With r2SCAN, we obtain for a neutral indium antisite on the iridium site (In_Ir) (4-fold site) in In2Ir2Sr (P4/nmm) (30-atom cell, μi = μi(pure element)) a formation energy E_f of 0.1 eV.

With SCAN+rVV10, we obtain for a neutral native iron interstitial (Fe_i) in FeTi3S6 (P-31c) (40-atom cell, μi = μi(pure element)) (remark: doubtful: it includes the strain energy of another functional's geometry) a formation energy E_f of 0.3 eV.

Calculations on a neutral molybdenum vacancy (V_Mo) (next to 4 Se and 2 Te) in MoTaSe3Te (Pmm2) (24-atom cell, μi = μi(pure element)) with PET-MAD-S 1.6 (machine-learned potential) (remark: doubtful: it includes the strain energy of another functional's geometry) yield a formation energy E_f of 3.6 eV.

With MACE-MPA-0 (machine-learned potential), we obtain for a neutral titanium antisite on the aluminum site (Ti_Al) in AlFe2Ti3 (P4/mmm) (24-atom cell, μi = μi(pure element)) a formation energy E_f of 0.4 eV.

Calculations on a neutral scandium antisite on the gallium site (Sc_Ga) in Ga2ZnAgSc4 (R-3m) (32-atom cell, μi = μi(pure element)) with MACE-MPA-0 (machine-learned potential) yield a formation energy E_f of 2.2 eV.

Calculations on a neutral molybdenum vacancy (V_Mo) (site 2 of 3) in Mo3TiZr2N6 (P312) (36-atom cell, μi = μi(pure element)) with PBEsol yield a formation energy E_f of 3.2 eV.

Calculations on neutral argon in an interstitial position (Ar_i) in GaInNb4C2 (P-6m2) (32-atom cell, μi = μi(pure element)) with HSE06 (remark: doubtful: it includes the strain energy of another functional's geometry) yield a formation energy E_f of 7.5 eV.

Calculations on a neutral gold vacancy (V_Au) (12-fold site) in Cu2Au10Ca (P-1) (26-atom cell, μi = μi(pure element)) with PBEsol yield a formation energy E_f of 1.0 eV.